Computed values

According to optB88-vdW, pyrite-type silicon dioxide (space group Pa$\bar{3}$) (under 8 GPa pressure) has a hole effective mass (harmonic mean over directions) of 1.329 m₀. According to DFT (r2SCAN), B$_2$O$_3$ (boric oxide) (space group R$\bar{3}$c) (remark: doubtful) has a hole effective mass (harmonic mean over directions) of 1.879 m₀. According to DFT (r2SCAN), ordered In$_{0.5}$Al$_{0.5}$P$_{0.5}$As$_{0.5}$ (space group Pm) (uniaxial [010] strain of +3%, laterally clamped) has a hole effective mass (harmonic mean over directions) of 0.242 m₀, a strain energy E$_s$ of 8.474 meV atom⁻¹ and a uniaxial stress (+ tensile, − compressive) of 3.674 GPa. At the DFT-PBE level, Mg$_2$Pb$_3$Se$_5$ (space group I4/mmm) (uniaxially strained by -1.6% along [100]) shows a hole effective mass (harmonic mean over directions) of 0.206 m₀, a strain energy E$_s$ of 1.350 meV atom⁻¹ and a uniaxial stress (+ tensile, − compressive) of -0.993 GPa. According to DFT (r2SCAN), BaPbSn2O6 (space group P4/mmm) (remark: doubtful) has a hole effective mass (harmonic mean over directions) of 1.441 m₀. According to WC, CSi$_3$O$_8$ (space group C2/m) has a hole effective mass (harmonic mean over directions) of 1.563 m₀. According to DFT-PBE, LaBiLu$_2$O$_6$ (space group Pm) has a hole effective mass (harmonic mean over directions) of 1.783 m₀. At the DFT-PBEsol level, RbInClBr (space group P4mm) shows a hole effective mass (harmonic mean over directions) of 1.138 m₀. At the DFT-PBE level, a two-dimensional crystal of PbO (lead monoxide) (+2.4% in-plane uniaxial strain perpendicular to the shortest lattice vector, other dimensions fixed) shows a hole effective mass (harmonic mean over directions) of 2.866 m₀, a strain energy E$_s$ of 0.541 meV atom⁻¹ and a σ$_{2D}$ (uniaxial, tensile positive) of 0.297 N/m. According to DFT-PBEsol, TaSbO$_5$ (space group Cmcm) (remark: doubtful) has a hole effective mass (harmonic mean over directions) of 1.565 m₀. According to DFT (LDA), a two-dimensional crystal of ordered Hf$_{0.5}$Zr$_{0.5}$S$_2$ (uniaxially strained by +2.4% along a shortest lattice vector) has a hole effective mass (harmonic mean over directions) of 0.237 m₀. According to vdW-DF2, MnTe (manganese(II) telluride) (space group Cmc2$_1$) (uniaxially strained by -0.75% along [010]) has a hole effective mass (harmonic mean over directions) of 0.756 m₀ and a maximum spin magnetic moment on a single atom of 4.202 μ_B. When MnTe (hexagonal, P63/mmc) is measured, the hole mass is 0.47 m_e (5e+19 carriers per cm³, 77 to 240 K, p-type, from thermopower). When unstrained MnTe (NiAs type, P63/mmc) is measured, the ordered moment is 5 μB (for Mn). At the DFT-PBE level, Mo4SeTe7 (space group P3m1) shows a hole effective mass (harmonic mean over directions) of 1.581 m₀. At the RPBE level, Pb2ZrSnO6 (space group P4mm) shows a hole effective mass (harmonic mean over directions) of 1.051 m₀. At the AM05 level, AlGa3N4 (space group P3m1) (-0.75% uniaxial strain along [11-20]) shows a hole effective mass (harmonic mean over directions) of 0.509 m₀, a strain energy E$_s$ of 0.563 meV atom⁻¹ and a uniaxial stress (+ tensile, − compressive) of -2.179 GPa. According to DFT-PBE, ordered ZnS$_{0.25}$Se$_{0.25}$Te$_{0.5}$ (space group Pm) (under 1.5 GPa pressure) (remark: doubtful) has a hole effective mass (harmonic mean over directions) of 0.417 m₀. According to GLLB-SC, TaVO$_5$ (space group Pmm2) has a hole effective mass (harmonic mean over directions) of 3.024 m₀. According to DFT-PBEsol, Ga$_2$B$_3$P$_5$ (space group Imm2) (uniaxially strained by +1.2% along [001]) (remark: doubtful: the gap is so narrow that the bands may be inverted) has a hole effective mass (harmonic mean over directions) of 0.302 m₀. At the DFT-PBEsol level, LuSi$_2$NbO$_8$ (space group I$\bar{4}$m2) shows a hole effective mass (harmonic mean over directions) of 2.332 m₀, a modulus of rigidity (Hill average) of 103.1 GPa, a polycrystalline Young's modulus (Hill) of 267.4 GPa, a stiffness matrix element C11 of 410.1 GPa and a stiffness matrix element C12 of 67.10 GPa. According to DFT-PBEsol, LuScO$_3$ (lutetium scandate) (space group P3m1) has a hole effective mass (harmonic mean over directions) of 0.853 m₀. At the PBE+D3(BJ) level, In3GaSe4 (space group P3m1) (-2% biaxial strain in the (0001) plane) shows a hole effective mass (harmonic mean over directions) of 0.205 m₀, a strain energy E$_s$ of 6.170 meV atom⁻¹ and an average of the two in-plane principal stresses (tension taken as positive) of -1.778 GPa. According to DFT-PBEsol, ordered GaP$_{0.6}$As$_{0.4}$ (space group R3m) has a hole effective mass (harmonic mean over directions) of 0.167 m₀. According to PBE+D3(BJ), ZnSnO2 (space group P4mm) (remark: doubtful) has a hole effective mass (harmonic mean over directions) of 1.174 m₀. According to PBE+D3(BJ), ordered W$_{0.5}$Mo$_{0.5}$S$_{1.75}$Se$_{0.25}$ (space group Cm) ((100) biaxial strain, ε = -2.4%) has a hole effective mass (harmonic mean over directions) of 0.846 m₀, a strain energy E$_s$ of 18.90 meV atom⁻¹ and an average of the two in-plane principal stresses (tension taken as positive) of -7.427 GPa.